DFT results

formula  case  method  remark  result
4H-silicon carbide  vanadium incorporated on the Si sublattice complexed with P incorporated on the C sublattice, 4H polytype, charge 0, spin 1, on the quasi-cubic site of C and the quasi-cubic site of Si, about C3v symmetry, nucleus: C with 3 Si at 1.84 Å and 1 V at 1.99 Å, 1.99 Å from the atom with the most spin, mean of 3 alike  r2SCAN on HSE06 geometries  -  integrated spin magnetization in the atom's Voronoi volume 0.007 electrons
bare Co(0001) facet  reaction NMe2* → NMe* + CH3* (ligand's decomposition on a metal; following HNMe2 → NMe2* + H), 0.84 nm² surface cell  RPBE//r2SCAN+rVV10  not checked against measurements  reaction energy (negative = exothermic) -0.27 eV; ΔE_r to the product at the lowest-energy site found -0.48 eV
bond-breaking step Ir(CH2CHCH2)3* → Ir(CH2CHCH2)2(CH2CCH2)* + H* on oxygen-precovered iridium (111), 7.4 O nm⁻²  surface cell area 1.61 nm²  harmonic transition-state theory on r2SCAN+rVV10//rev-vdW-DF2  the same calculation in rev-vdW-DF2 missed its lab check on clean surfaces' barriers; the barrier may be far too high, as the path may not begin at the reactant's lowest pose; may be too fast, as any rise to the separated fragments isn't counted  log10 of the forward rate constant in s⁻¹ at 200 °C 8.0; log10 of the forward rate constant in s⁻¹ at 300 °C 8.9; log10 of the forward rate constant in s⁻¹ at 400 °C 9.6
protolytic elimination of HF from Ru(OH)2F3 + H2O to form Ru(OH)3F2 in the gas phase  -  ωB97X-D3(BJ)  -  newly formed Ru–O bond distance in product 1 1.80 Å; BO_Mayer(Ru–O) of the new bond in product 1 1.07; Hirshfeld charge of Ru in the first product 0.87 e; r(H–F) for the bond formed in the second product 0.93 Å; H–F Mayer bond order in the second product (new bond) 0.97
(101) surface of α-cristobalite SiO2 with 4.9 Q³ silanols/nm²  band of the Si-O stretch of OH bonded to Si (mixed with the motion of the slab's own bonds; the higher in wavenumber of 2 such; 2 modes per cell) at the reacting site after the step O-SiMe3* + HfCl4 → O-HfCl3* + SiMe3Cl (earlier: SiMe3(NMe2) binds at O-H and loses NMe2 as HNMe2), cell area 1.6 nm²  rev-vdW-DF2  the product may have lower forms  average length of the stretching bonds 1.629 Å
wurtzite gallium nitride  vacancy-P pair (V_Ga–P_N), total magnetization (μB): 1 for q = 0, 0 for q = -1  r2SCAN  the same atoms are lower as another defect; it has rearranged away from the named sites; one charge would lose its carrier to a band; one vibration describes it poorly; from an extrapolated curve; such values missed their lab check  Huang-Rhys parameter for charge state -1, from the relaxed geometry of charge state 0 85
a-InGaZnO4 with 6.9 surface OH sites per nm²  band of the bend of OH bonded to Ga and Mo (mixed with the Mo-Cl stretch of Cl bonded to Mo; the lower in wavenumber of 2 such; one mode per cell) at the reacting site after the step O-H* + MoO2Cl2 → O-MoO2Cl* + HCl, cell area 1.2 nm²  rev-vdW-DF2  such values missed their lab check in r2SCAN+rVV10; one small patch, and a learned potential made the glass; the product may have lower forms; less sure, as it couples to atoms that were held  harmonic vibrational frequency 392 cm^-1
amorphous Si3N4 with 4.3 NH2 and 4.3 NH per nm²  band of the antisymmetric N-H stretch of NH2 bonded to Si (the lower in wavenumber of 2 such; one mode per cell) at the reacting site before the step N-H* + HfCl4 → N-HfCl3* + HCl, 1.2 nm² cell  r2SCAN+rVV10  one small patch, and a learned potential made the glass  average length of the stretching bonds 1.015 Å; Cartesian force constant of the bonded pair projected onto the bond axis 40.8 eV/Å²
h-boron nitride  N-Al pair (N_B–Al_B), at the measured lattice, charge +2, atom: Al with 4 N at 1.74 to 1.99 Å, part of the defect  r2SCAN ΔSCF  such values missed their lab check, which had only other elements  Al 2p BE shift referenced to the aluminum-on-boron defect with charge 0 2.54 eV; Al 2p initial-state CLS vs. Al_B (q = 0) 2.58 eV; final-state contribution to the Al 2p core-level shift relative to Al on the B site in charge state 0 -0.04 eV
bare Mo(110)  surface Mo atom (bonded to 2 H and 10 Mo; level with the adsorbate-free surface's top heavy atom) beside reacted SiH3 (split into SiH (on Mo) and 2 × H (on Mo)), coverage 0.89 per nm²  RPBE ΔSCF on r2SCAN+rVV10 geometries  its lab check passed, but had no case like this; other products may be lower  binding energy of the Mo 3d5/2 photoemission line (zero at the Fermi level, calibrated using one measured line) 227.81 eV; ΔE_B(Mo 3d5/2) relative to the substrate line -0.09 eV
polar orthorhombic (Pca21) ZrO2 with Sc on 6.25% of the cation sites and W on 3.12% of the cation sites  stress-free, Zr29Sc2WO64 SQS supercell, one configuration  r2SCAN+rVV10  -  mean Bader charge on Sc atoms 2.13 e; mean Bader charge on Zr atoms 2.69 e; mean Bader charge on W atoms 3.14 e; mean Bader charge on O atoms -1.33 e
Ru_Si in ScSi(010) (Sc-terminated, site depth 0.4 Å)  axes c < a < b  rev-vdW-DF2  -  Ru height above the topmost atoms of the clean surface -0.37 Å; Δr(Ru) relative to the lattice site 0.02 Å; nearest Ru–Si separation 2.48 Å; nearest Ru–Sc separation 2.61 Å; net charge on ruthenium (Bader partitioning) -1.85 e; maximum atomic displacement d_max in the host 0.14 Å